We ran HSE06-D3(BJ)//r2SCAN+rVV10 on the reaction O-SiH2(NHtBu)* + MeOH → O-SiH2(OMe)* + tBuNH2 (co-reactant's ligand exchange; following O-H* + SiH2(NHtBu)2 → O-SiH2(NHtBu)* + tBuNH2; the grafted Si is bonded to one O of the surface) on α-cristobalite SiO2(101) slab with 4.9 single Si–OH groups per square nanometer of surface (cell area 1.63 nm²) and found that its calculated thin-slab band gap with surface states for the starting surface is 6.12 eV, its pre-reaction HOMO level of the slab relative to E_vac is -7.12 eV, its slab ε_LUMO referenced to the vacuum level (before reaction) is -1.00 eV, its calculated gap between the highest occupied and lowest unoccupied levels of the reacted thin slab (surface states included, any gaseous product removed) is 7.63 eV, its position of the slab's highest filled level on the vacuum scale following the reaction and release of any volatile product is -8.52 eV and its energy of the slab's lowest unoccupied state relative to the vacuum level after reaction and removal of any gas-phase product is -0.89 eV.